crystal, space group, case, method, remark, result
Cd2SnPbPSb3, P1, -, TM, -, "near-Fermi-level density of states (DOS, window half-width ≈ 0.4 eV) 0.119 states/eV per atom; mixing enthalpy with respect to C2 Cd2Sn2PSb3 and C2 Cd2Pb2PSb3 -0.022 meV atom⁻¹"
PtIrNb6, Pm-3, -, DFT (PBEsol), -, "near-Fermi-level density of states (DOS, window half-width ≈ 0.4 eV) 0.895 states/eV per atom; Hill shear modulus 99.11 GPa; Young's modulus (Voigt–Reuss–Hill average) 260.3 GPa; maximum zone-centre phonon frequency ω_max of the modelled cell 281.7 cm-1; mixing enthalpy with respect to Pm-3n Nb3Pt and Pm-3n Nb3Ir -3.464 meV atom⁻¹; Poisson's ratio from the Hill-averaged bulk and shear moduli 0.313"
Ir10MoTa, C2/m, -, vdW-DF-C09, -, "near-Fermi-level density of states (DOS, window half-width ≈ 0.4 eV) 0.682 states/eV per atom"
Ba2Co3IrAs4, C222, -, PBEsol+SOC, -, "near-Fermi-level density of states (DOS, window half-width ≈ 0.4 eV) 0.734 states/eV per atom; maximum local spin moment 0.577 μB; largest absolute orbital contribution to an atom's magnetic moment 0.020 μB"
In4AuCu, P4/mmm, -, HSE06 hybrid DFT, -, "near-Fermi-level density of states (DOS, window half-width ≈ 0.4 eV) 0.282 states/eV per atom"
PdNiSi4, P4/mmm, -, r2SCAN+rVV10, -, "near-Fermi-level density of states (DOS, window half-width ≈ 0.4 eV) 0.273 states/eV per atom"
Ni3CoTe4O4, I4mm, -, r2SCAN meta-GGA, -, "near-Fermi-level density of states (DOS, window half-width ≈ 0.4 eV) 0.503 states/eV per atom; spin polarization P close to the Fermi level 17.27 %; maximum local spin moment 1.256 μB"
SnPb5SiC, I-4, -, AM05, -, "near-Fermi-level density of states (DOS, window half-width ≈ 0.4 eV) 0.282 states/eV per atom"
GeSi5C5Sn, P3m1, biaxially strained by -0.8% in the (0001) plane, TM, doubtful: the cell may not be fully relaxed, "near-Fermi-level density of states (DOS, window half-width ≈ 0.4 eV) 0.137 states/eV per atom; strain energy 3.107 meV atom⁻¹; average in-plane stress (tensile positive) -2.740 GPa"
WMoTi4C4, Pm, -, r2SCAN meta-GGA, -, "near-Fermi-level density of states (DOS, window half-width ≈ 0.4 eV) 0.328 states/eV per atom; maximum zone-centre phonon frequency ω_max of the modelled cell 711.0 cm-1; mixing enthalpy with respect to R3m Ti2WC2 and R3m Ti2MoC2 -0.743 meV atom⁻¹"
FeAgNaBr4, P2/m, -, optB88-vdW, -, "near-Fermi-level density of states (DOS, window half-width ≈ 0.4 eV) 0.423 states/eV per atom; spin polarization P close to the Fermi level -99.97 %; maximum local spin moment 3.516 μB; mixing enthalpy with respect to Cmmm Ag2FeBr4 and Cmmm Na2FeBr4 8.736 meV atom⁻¹"
ZnLiCu2La4Si4, Imm2, -, DFT (PBEsol), -, "near-Fermi-level density of states (DOS, window half-width ≈ 0.4 eV) 0.580 states/eV per atom; Hill shear modulus 43.41 GPa; Young's modulus (Voigt–Reuss–Hill average) 109.7 GPa; maximum zone-centre phonon frequency ω_max of the modelled cell 483.6 cm-1; Poisson's ratio from the Hill-averaged bulk and shear moduli 0.264; vL (polycrystal) 4.901 km s⁻¹"